the reaction cyclo[CH2CH2CH2CHCHCH]* → chd* + H* on Mo/N-terminated β-Mo2N(001), chd: 1,3-cyclohexadiene / harmonic transition-state theory on r²SCAN+rVV10//rev-vdW-DF2 (remark: the same calculation in rev-vdW-DF2 missed its lab check on barriers) / log10 k<sub>fwd</sub> (s⁻¹) at 200 °C: 9.4 / log10 k<sub>fwd</sub> (s⁻¹) at 300 °C: 10.1 / log10 k<sub>fwd</sub> (s⁻¹) at 400 °C: 10.6 / lg(k<sub>rev</sub>/s⁻¹) at 300 °C, site-normalised, unit coverages: 6.0
reaction IrCp(CO)* → Ir(Cp)* + CO* on Ir(211) / harmonic transition-state theory on r²SCAN+rVV10//rev-vdW-DF2 (remark: the same calculation in rev-vdW-DF2 missed its lab check on barriers) / log10 k<sub>fwd</sub> (s⁻¹) at 200 °C: 7.1 / log10 k<sub>fwd</sub> (s⁻¹) at 300 °C: 8.1 / log10 k<sub>fwd</sub> (s⁻¹) at 400 °C: 8.9 / lg(k<sub>rev</sub>/s⁻¹) at 300 °C, site-normalised, unit coverages: 3.5
reaction MoH2Cp2* → MoH2(Cp)* + (Cp)* on Mo(110) precovered with 1.1 (Cp) per nm², slab area 1.75 × 10⁻¹⁴ cm² per cell / harmonic transition-state theory on r²SCAN+rVV10//rev-vdW-DF2 (remark: the same calculation in rev-vdW-DF2 missed its lab check on clean surfaces' barriers; it may split as it lands; the barrier may be far too high, as the path may not begin at the reactant's lowest pose; may be too fast, as any rise to the separated fragments isn't counted) / log10 k<sub>fwd</sub> (s⁻¹) at 200 °C: 7.8 / log10 k<sub>fwd</sub> (s⁻¹) at 300 °C: 8.7 / log10 k<sub>fwd</sub> (s⁻¹) at 400 °C: 9.4
cyclo[CCCH<sub>2</sub>CH<sub>2</sub>CCHCH<sub>2</sub>CH]* + O* → cyclo[CCCH<sub>2</sub>CH<sub>2</sub>CCCH<sub>2</sub>CH]* + OH* on Rh(211) / harmonic transition-state theory on RPBE//rev-vdW-DF2 / log10(k<sub>f</sub>/s⁻¹) at 200 °C, per site at unit coverages: -2.9 / log10(k<sub>f</sub>/s⁻¹) at 300 °C, per site at unit coverages: -0.1 / log10(k<sub>f</sub>/s⁻¹) at 400 °C, per site at unit coverages: 1.9 / lg(k<sub>rev</sub>/s⁻¹) at 300 °C, site-normalised, unit coverages: -5.0